Computed values

crystal  space group  system  method  remark  result
amorphous In-Ga-Zn oxide (In:Ga:Zn = 10:1:1)  -  In atom (with a share of the trapped electrons; neighbours O at 2.07, 2.17 and 2.32 Å; nearest metal Zn at 2.65 Å; 2.45 Å from the defect) at interstitial H (charge -1; as a hydroxyl; nearest metals In at 2.4 Å, In at 2.5 Å, In at 2.6 Å, In at 2.9 Å and In at 3.1 Å)  LAK on r2SCAN geometries  such values missed their lab check, which had only other elements; a learned potential made the glass; it may ionize in a larger cell; metals trap two of the electrons, and in HSE06 such forms are almost never as stable as charge +1  quadrupole coupling C_Q of ¹¹⁵In 306 MHz; field-gradient asymmetry η 0.82
gas-phase electron-impact dissociative ionization SiH(SH) + e⁻ → H⁺ + Si(SH) + 2e⁻  -  -  PBE0-D3(BJ)//ωB97X-D3(BJ)  not checked against measurements  thermochemical threshold energy at 0 K 16.67 eV
ZrO₂, polar orthorhombic phase (Pca21)  -  stress-free, single domain, axis 1 the long one and 3 along the polarization as counted from fluorite  r2SCAN meta-GGA  not checked against measurements  piezoelectric constant d33 -1.9 pm/V; piezoelectric constant d31 -3.8 pm/V; piezoelectric constant d32 -3.0 pm/V; piezoelectric constant d15 -3.6 pm/V; piezoelectric constant d24 8.5 pm/V; piezoelectric constant d33,f of a clamped film (along c) -3.90 pm/V
wurtzite GaN  P63mc  Fe on Ga's site, charge 0, spin 5/2, about C3v symmetry, nucleus: N with 3 Ga at 1.95 Å and 1 Fe at 1.97 Å, 1.97 Å from the atom with the most spin  HSE06 hybrid DFT  -  net p spin on the atom (in its PAW sphere) 0.098 electrons
amorphous In-Ga-O with In:Ga = 3:1  -  O atom (bonded to 3 In at 2.09 to 2.15 Å), defect-free, quenched sample 1  r2SCAN meta-GGA  such values missed their lab check; a learned potential made the glass  quadrupole coupling C_Q of ¹⁷O 5.33 MHz; field-gradient asymmetry η 0.43
IrO₂(a) → IrO(a) + O(a) on the Ir(211) facet  -  -  RPBE//rev-vdW-DF2  -  activation barrier from the adsorbed reactant 0.12 eV
CoSi₂  Fm-3m  fluorite-type structure, in tension along [110], other stresses relaxed  DFT (PBEsol)  -  true tensile stress (at 13.8% tensile strain) 27.2 GPa
oxygen vacancy in amorphous indium–gallium oxide (In:Ga atomic ratio 1:1)  -  180-atom sample no. 8  HSE06 (relaxed in HSE06)  a learned potential made the glass; not checked against measurements  long-range migration barrier from the deepest site (charge +2) 1.72 eV
CF3 adsorbed on Ru(0001)  -  -  RPBE//rev-vdW-DF2  the same calculation in rev-vdW-DF2 missed its lab check  formation energy (against HF(g), CH4(g) and H2(g)) 3.08 eV
YNiC₂  Amm2  r2SCAN structure, axes a < b < c  LAK  the lattice has imaginary phonons at 295 K in one or more functionals  product ρλ of resistivity and mean free path (constant mean free path, along a) 10.2 ×10⁻¹⁶ Ω m²; product ρλ of resistivity and mean free path (constant mean free path, along b) 34.1 ×10⁻¹⁶ Ω m²; product ρλ of resistivity and mean free path (constant mean free path, along c) 70.3 ×10⁻¹⁶ Ω m²; product ρλ of resistivity and mean free path (constant mean free path, from the conductivity's mean over directions) 21.2 ×10⁻¹⁶ Ω m²
the aqueous reaction H2O + SiF(OH)3 → HF + Si(OH)4  -  undissociated molecules at 1 mol/L in pure water, no explicit solvent  PBE0-D3(BJ)/SMD//B3LYP-D4  checked against only a few measurements; the continuum hydrates HF too weakly  Gibbs energy of reaction at 25 °C 32.8 kJ/mol
an interstitial O2 molecule in amorphous In-Ga-Zn oxide (In:Ga:Zn = 2:1:2)  -  charge -1, as a superoxide ion, with O bonded to Zn at 2.17 Å, Zn at 2.44 Å, and O bonded to In at 2.23 Å, In at 2.52 Å  r2SCAN meta-GGA  a learned potential made the glass  O-O bond length 1.331 Å; highest harmonic wavenumber of the defect's atoms, with the host held 1137 cm-1; mean Bader charge of that O -0.42 e